tetragonal AuAl4Si in P4/mmm, tetragonal by AM05 → formation energy -0.1 eV/atom
Ta4WRu3 in I4/mmm by SevenNet-l3i5 (machine-learned potential) → formation energy -0.3 eV/atom
Ba2AgAuSb2 in Pc by HSE06 hybrid DFT → calculated band gap 0.3 eV
cubic Mg4HfGeO8 in F-43m, cubic by DFT (PBEsol) → static dielectric constant 9
Al2PAs in P-4m2, +1.2% uniaxial strain along [001] by r2SCANh → calculated band gap 2.0 eV
tetragonal SrZrCo2 in P4/mmm, tetragonal by r2SCAN meta-GGA → density of states within about 0.2 eV of the Fermi level 0.706 states/eV per atom, mean Fermi velocity 3.918 10⁵ m/s, spin polarisation near the Fermi level -8.87 %, largest spin moment on one atom 1.314 μB
hexagonal MgSi5 in P-6m2, hexagonal by DFT (PBEsol) → volume 15 Å³/atom
tetragonal NbCu2Al in P4mm, tetragonal by MACE-MPA-0 (machine-learned potential) → elastic constant C44 114.9 GPa, Poisson's ratio (Hill average) 0.321, longitudinal speed of sound in a polycrystal 5.704 km/s, transverse speed of sound in a polycrystal 2.932 km/s, elastic Debye temperature 404.9 K
orthorhombic ordered Si0.5Sn0.5 in Amm2, orthorhombic by DFT-LDA → lowest optical phonon at the zone centre (negative if imaginary) 33.93 cm⁻¹
triclinic CdPb5S2Se4 in P1, triclinic, fixed CdHg5S2Se4 cell by DFT (PBEsol) (remark: without LO-TO splitting) → highest zone-center phonon frequency 236 cm-1
tetragonal NbWAl in I4mm, tetragonal by rev-vdW-DF2 → volume 17 Å³/atom
monoclinic MnAu4 in C2/m, monoclinic by SevenNet-l3i5 (machine-learned potential) (remark: not the ground state) → highest zone-centre vibration of the computed cell 151.4 cm⁻¹
Rb2NaGaI4 in P2/m, at 4 GPa by r2SCAN meta-GGA (remark: without LO-TO splitting) → highest zone-center phonon frequency 168 cm-1
tetragonal Ti3HfCN3 in P4/mmm, tetragonal by optB88-vdW → density of states within about 0.2 eV of the Fermi level 0.397 states/eV per atom
hexagonal Ti4ZnInO2 in P-6m2, hexagonal, -1.2% isotropic strain within the (10-10) plane by r2SCAN meta-GGA → lattice constant c 13.61 Å, density 6.257 g/cm³, mean distance to the nearest neighbour 2.275 Å, shortest distance from Zn to its first shell of neighbours 2.737 Å, longest distance from Zn to its first shell of neighbours 3.032 Å, strain normal to the (10-10) plane 1.104 %
Ta3Nb2Rh in P4/mmm by SevenNet-l3i5 (machine-learned potential) → formation energy -0.2 eV/atom